Calculated properties

Rb2PbCd2Te4 (C2/m) by HISS => theoretical lowest direct bandgap 2.254 eV, hole effective mass mh* harmonically averaged over directions 0.744 mₑ
La2CCl2 (P-3m1), in the Gd2CCl2 lattice by HISS => theoretical lowest direct bandgap 1.083 eV
BaCa2F6 (Immm), in the BaPb2F6 lattice by DFT-r2SCAN => theoretical lowest direct bandgap 6.876 eV
CuGaGe2O6 (R3), on the lattice of CuGaSn2O6 by DFT-HSE06 (remark: doubtful) => theoretical lowest direct bandgap 0.290 eV
Ca2SSe (R3m) by LC-ωPBE => theoretical lowest direct bandgap 8.885 eV
In3AlSbP3 (Pmm2) by WC => theoretical lowest direct bandgap 0.414 eV
HfTiSn2C4 (P3m1), -3% biaxial strain in the (11-20) plane by DFT-HSE06 => theoretical lowest direct bandgap 2.033 eV
ScIn2N3 (Cmc2_1) by DFT (LDA) => theoretical lowest direct bandgap 0.946 eV
Cd2HgZn3Te6 (P3m1) by ωB97X => theoretical lowest direct bandgap 5.283 eV
FrLuS2 (P6_3/mmc) by r2SCAN+D3(BJ) => theoretical lowest direct bandgap 2.874 eV
TiZrSnS6 (Cm), +1.6% biaxial (001) strain at constant perpendicular cell length by rVV10 => theoretical lowest direct bandgap 0.739 eV
ZnScAlSe3Te (P1), on the lattice of ZnGaAlSe3Te by DFT-r2SCAN => theoretical lowest direct bandgap 2.165 eV
SrAg2Se2 (I4/mmm) by MS2 => theoretical lowest direct bandgap 0.967 eV
Au2CdSiSe4 (I-42m) by DFT-HSE06 => theoretical lowest direct bandgap 0.434 eV, hole effective mass mh* harmonically averaged over directions 0.142 mₑ
iridarsenite (IrAs2) (P2_1/c) by GW (G0W0@HSE06) => theoretical lowest direct bandgap 1.831 eV
TlNbO3 (R3m) by HSE12 => theoretical lowest direct bandgap 3.019 eV, hole effective mass mh* harmonically averaged over directions 0.504 mₑ, stiffness matrix element C11 183.8 GPa, stiffness matrix element C12 69.13 GPa, stiffness matrix element C13 36.51 GPa, stiffness matrix element C33 181.0 GPa